ZrCaSiGeO7 (space group P1)
functional: rigid-ion Morse (force field)
remark: doubtful: the cell and its end members may not have kept one structure
ΔE_mix vs. C2 CaZrSi2O7 and C2 CaZrGe2O7: -0.001 meV per atom